Calculated properties

When a surface Al atom (bonded to 5 O; 1.3 Å below the adsorbate-free surface's top heavy atom) beside intact adsorbed SnBr4 on hydroxylated α-Al2O3 (0001) facet with bridge-bonded OH at a surface concentration of 15.3/nm² (surface coverage 0.73 nm⁻²) is calculated with r2SCAN+rVV10 (remark: a bond of the surface opens), the minimum Al–O bond length is 1.81 Å and the longest Al-O bond distance is 1.90 Å.